Within CCSD(T)//ωB97X-D3(BJ), gaseous SiPhF3 (name: trifluoro(phenyl)silane) (remark: not checked against measurements; the ion is at best metastable) is found to have an anion vertical detachment energy of 0.19 eV. gaseous Ge(NH2)(dmamp) (name: amido(1-dimethylamino-2-methyl-2-propoxo)germanium) was studied in r2SCAN-D4//ωB97X-D3(BJ) (remark: not checked against measurements; the ion is at best metastable), where its vertical detachment energy of the rearranged anion equals 0.72 eV. gaseous CoCp(NCMe) (name: (acetonitrile)(cyclopentadienyl)cobalt) was studied in r2SCAN-D4//ωB97X-D3(BJ) (remark: not checked against measurements), where its anion vertical detachment energy equals 1.04 eV.